Calculated properties

2D heterostructure MoSSe/Mo0.75W0.25Se2
functional: r2SCAN+rVV10
interlayer binding energy: 17.5 meV Å⁻²
interlayer separation: 3.55 Å
interfacial dipole: -0.0215 eV

P-3m1 TiS2(0001) on I4/mcm TlInSe2(110)
functional: r2SCAN+rVV10 with HSE06 band edges
VBO (TiS2 relative to TlInSe2): -0.293 eV
CBO (TiS2 relative to TlInSe2): -0.627 eV

4H SiC(11-20) on Pnma SrCaSn(100)
functional: r2SCAN+rVV10 with HSE06 band edges
VBO (SiC relative to SrCaSn): -1.02 eV
CBO (SiC relative to SrCaSn): 1.51 eV

Pm-3m YMg(100) on Cmc21 Y3GaO6(110)
functional: r2SCAN+rVV10 with HSE06 band edges
remark: this method failed a lab check: a barrier's change between two metals on one substrate
n-type Schottky barrier: 1.20 eV
p-type Schottky barrier: 4.24 eV

tetragonal Na2HgO2(110) deposited on cubic InP(110)
functional: r2SCAN+rVV10 with HSE06 band edges
VBO (Na2HgO2 relative to InP): -2.40 eV
CBO (Na2HgO2 relative to InP): -0.988 eV

CrY/ZrO2
functional: r²SCAN
remark: a learned potential made the glass; this method failed a lab check: effective work function on HfO₂
effective work function: 3.57 eV

AlGaN (Al fraction 0.4375)/AlGaN (Al fraction 0.875) heterojunction grown on GaN(0001)
functional: HSE06 + spin-orbit coupling
CBO (Al0.875Ga0.125N relative to Al0.4375Ga0.5625N): 0.606 eV
calculated bandgap of Al0.4375Ga0.5625N: 4.00 eV
calculated bandgap of Al0.875Ga0.125N: 4.80 eV

pyrite-type RuSe2(100) on tetragonal GeO2(100), fit 2
functional: r2SCAN+rVV10
W_sep: 0.725 J m-2
minimum interfacial distance: 2.26 Å
interfacial dipole: -1.06 eV

hexagonal ZnS(10-10) [4H polytype] on rhombohedral TlBiS2(01-12)
functional: r2SCAN+rVV10
W_sep: 0.576 J m-2
minimum interfacial distance: 2.31 Å
interfacial dipole: 0.493 eV

Au(111) deposited on Ca-terminated CaTiO3(010)
functional: r2SCAN+rVV10 with HSE06 band edges
n-type Schottky barrier: 2.01 eV

bcc Mo(110) on cubic Cu3NbSe4(100)
functional: r2SCAN+rVV10
minimum interfacial distance: 2.54 Å
interfacial dipole: -0.355 eV

Zn(0001) deposited on La2O3(0001)
functional: r2SCAN+rVV10
remark: this method failed a lab check: a work of adhesion's change between two substrates
W_sep: 0.740 J m-2
adhesion work (no more than twice the surface energy of the metal): 0.738 J m-2
θc: 73.8 deg